DFT results

| Compound | Symmetry | Functional | Resistivity–mean free path product along the worst axis [×10⁻¹⁶ Ω m²] |
|---|---|---|---|
| CrMn₂C | P2₁/m | r²SCAN | 53.6 |